Computed values

With PET-OMat-S (machine-learned potential), we obtain for the point defect Cl_Se (site 3 of 6) in ordered In0.625Ga0.375Te0.25Se0.75 [P1] (substituted fraction x = 1/12) (remark: doubtful: it includes the strain energy of another functional's geometry) a substitution energy of -0.16 eV. With r2SCAN+SOC, we obtain for Sc substituting for Y (8-fold site) in Y5Ge3O [P63/mcm] (1 in 20) (remark: doubtful: it includes the strain energy of another functional's geometry) a substitution energy of -0.03 eV. Calculations on the point defect Sc_Co in CoO2Pd delafossite (substituted fraction x = 1/7) with DFT-LDA (remark: doubtful: it includes the strain energy of another functional's geometry) yield a substitution energy of -4.90 eV. Calculations on the point defect Ti_V in L12 Pt3V (substituted fraction x = 1/8) with HSE (remark: doubtful: it includes the strain energy of another functional's geometry) yield a substitution energy of -1.33 eV. With PET-OMat-S (machine-learned potential), we obtain for the point defect Ge_Al in ordered Mg3Ga0.5Al0.5 [P4/mmm] (substituted fraction x = 1/4) a substitution energy of -0.33 eV. Calculations on the point defect Cd_Ag in Ag2Cu3Pt [Pmmm] (substituted fraction x = 1/12) with HSE yield a substitution energy of -0.63 eV. With BEEF-vdW, we obtain for the point defect Pb_Mg in AgLaMgY [P4mm] (substituted fraction x = 1/8) a substitution energy of -0.88 eV. With r2SCAN+rVV10, we obtain for W-site vanadium (next to 6 Se) in ordered W0.75Mo0.25Se0.75Te1.25 [P3m1] (substituted fraction x = 1/9) a substitution energy of -0.58 eV. Calculations on the point defect P_C (next to 3 Mo and 3 Zr) in C4MoTiZr2 [R3m] (substituted fraction x = 1/16) with r²SCAN (remark: doubtful: the cell, or its vacuum, may be too small for this result) yield a substitution energy of -0.40 eV. Calculations on Hf substituting for Ti (next to 4 Pt, 4 Ti and 4 Zn) in Ti3Pt2Zn [Pmma] (1 in 12) with GGA-PBEsol yield a substitution energy of 0.25 eV. Calculations on the point defect Bi_Nb in fergusonite LuNbO4 (substituted fraction x = 1/4) with r²SCAN yield a substitution energy of 7.62 eV. With HSE, we obtain for Fe substituting for Cu in CuAlTe2 [I-42d] (1 in 8) (remark: doubtful: it includes the strain energy of another functional's geometry) a substitution energy of 0.56 eV. With PET-OMAD-S (machine-learned potential), we obtain for the point defect Pd_Ge in A15 GeMo3 (substituted fraction x = 1/8) a substitution energy of 0.79 eV. With r2SCAN+SOC, we obtain for the point defect Pb_Sb (site 2 of 2) in La8Sb5Te [I-4] (substituted fraction x = 1/10) (remark: doubtful: it includes the strain energy of another functional's geometry) a substitution energy of 1.14 eV. Calculations on the point defect Sn_In in CuIn [P63/mmc] (substituted fraction x = 1/12) with r²SCAN yield a substitution energy of 0.20 eV. With HSE, we obtain for the point defect Cl_Te (next to 3 In) in AgIn5Te8 [P-42m] (substituted fraction x = 1/16) a substitution energy of 0.28 eV. With HSE, we obtain for the point defect Co_Cu in CuLaO3 [R-3c] (substituted fraction x = 1/8) (remark: doubtful: it includes the strain energy of another functional's geometry) a substitution energy of -6.57 eV. Calculations on Ag substituting for Na in KNa2BO3 [Pmmn] (1 in 8) with vdW-DF3-opt1 (remark: doubtful: it includes the strain energy of another functional's geometry) yield a substitution energy of 2.95 eV. Calculations on the point defect P_O (site 6 of 7) in O7PbZr3 [P21/m] (substituted fraction x = 1/28) with SevenNet-l3i5 (machine-learned potential) yield a substitution energy of 6.44 eV. Calculations on the point defect Mo_V in AlNb2V3 [R-3m] (substituted fraction x = 1/12) with DFT-LDA (remark: doubtful: it includes the strain energy of another functional's geometry) yield a substitution energy of -0.19 eV. With GGA-PBEsol, we obtain for the point defect Hf_Ti in Ni4Ti3 [R-3] (substituted fraction x = 1/12) a substitution energy of -0.10 eV. With r2SCAN+D3(BJ)-ATM, we obtain for the point defect Al_Ga in Cu2GaZr [Fm-3m] (substituted fraction x = 1/8) a substitution energy of -0.25 eV. With r²SCAN, we obtain for Ni substituting for Al (site 4 of 5) in In3Al5P8 [R3m] (1 in 20) a substitution energy of 2.63 eV. Calculations on the point defect P_As (site 1 of 3) in As3SbTe6 [P21/m] (substituted fraction x = 1/12) with r2SCAN+rVV10 (remark: doubtful: it includes the strain energy of another functional's geometry) yield a substitution energy of 0.42 eV. Calculations on the point defect Cu_Ir in Ir3Mo2Rh3 [P-6m2] (substituted fraction x = 1/9) with DFT-LDA (remark: doubtful: it includes the strain energy of another functional's geometry) yield a substitution energy of 1.09 eV. With PET-OMAD-S+D3(BJ) (machine-learned potential), we obtain for Si substituting for As (site 6 of 6) in In2Ga2PAs3 [Pm] (1 in 12) a substitution energy of 1.16 eV. With r2SCAN+rVV10, we obtain for the point defect Sb_Mg in ilmenite-type MgO3Si (substituted fraction x = 1/14) a substitution energy of 9.33 eV. With PET-MAD-S 1.6 (machine-learned potential), we obtain for the point defect P_As in As2Na2Ra [I4/mmm] (substituted fraction x = 1/18) a substitution energy of 0.22 eV. With MS-PBEl, we obtain for the point defect Bi_Ge in Ge3La4 [I-43d] (substituted fraction x = 1/12) (remark: doubtful: it includes the strain energy of another functional's geometry) a substitution energy of -0.24 eV. With DFT-LDA, we obtain for the point defect As_Se (site 1 of 6) in ordered Cd0.5Zn0.5Se0.75Te0.25 [Cm] (substituted fraction x = 1/12) (remark: doubtful: it includes the strain energy of another functional's geometry) a substitution energy of 1.75 eV. Calculations on P substituting for N in Ba2IrAgN [P4/mmm] (1 in 6) with DFT-LDA (remark: doubtful: it includes the strain energy of another functional's geometry) yield a substitution energy of 1.35 eV. With r²SCAN, we obtain for the point defect Mg_Sn in chalcopyrite As2SnZn (substituted fraction x = 1/8) a substitution energy of 0.40 eV.